DFT results

We ran MACE-MPA-0 (machine-learned potential) on DyMn2Si2 (space group I4/mmm) and found that its volume is 15.7 Å³/atom.
We ran PBEsol+D3 on a neutral He interstitial in Si2C3 (space group I-4m2) (50-atom cell) and found that its theoretical widest gap near the Fermi level is 1.378 eV and its theoretical gap between filled and empty levels is 1.378 eV.
We ran rSCAN on a (11-20) slab of AuPd (space group R-3m) (5.6 Å thick film) (remark: doubtful: it includes the strain energy of another functional's geometry) and found that its surface energy is 1.43 J/m2.
When a (010) slab of Al3Cu (space group C2/m) (6.9 Å thick film) is calculated with PBE (remark: doubtful), the density of states within about 0.2 eV of the Fermi level is 0.407 states/eV per atom.
We ran PBEsol on Al2GaInN3P (space group Pm) and found that its theoretical band gap is 0.00 eV.
We ran PBE on Zn replacing Al (Zn_Al) in Al2CaGe2 (space group P-3m1) (on 1 of 12 sublattice sites) and found that its substitution energy is 0.22 eV.
We ran LDA on Pb6S3SeTe2 (space group P2/m) (remark: doubtful: the gap is so narrow that the bands may be inverted) and found that its mean electron mass is 0.13 m_e.
When a (010) slab of gold(III) oxide (Au2O3) (space group Fdd2) (13.0 Å thick film) is calculated with PW91, the theoretical band gap is 0.16 eV.
We ran r²SCAN on Si replacing P (Si_P) in MoO5P (space group P4/n) (on 1 of 4 sublattice sites) and found that its net spin moment of the cell is 3 μB and its largest spin moment on one atom is 0.657 μB.
We ran PBE+D3(BJ) on a nanosheet of BiSbTe3 (space group R3m) (number of layers: 2) (remark: doubtful) and found that its electron affinity is 4.38 eV.
We ran PET-MAD-S 1.6 (machine-learned potential) on Al5As3GaP3 (space group Cm) and found that its longitudinal speed of sound in a polycrystal is 6.244 km/s, its transverse speed of sound in a polycrystal is 3.602 km/s and its elastic Debye temperature is 427.1 K.
We ran PBE on a (11-20) slab of Al2CS (space group P3m1) (3.5 Å thick film) and found that its electron affinity is 3.45 eV.